Calculated properties

Formula & Space group & Functional & Atomic volume [Å^3/atom] \\
\hline
BiGeTb & Cmcm & r2SCAN & 25.8 \\